| Compound | Space group | Functional | Reflectance (450 nm) [%] | Reflectance (550 nm) [%] | Reflectance (633 nm) [%] | Reflectance (650 nm) [%] |
|---|---|---|---|---|---|---|
| orthorhombic Ga3Pt4Ca2 | Cmce | DFT-r2SCAN | 47 | 56 | 60 | 61 |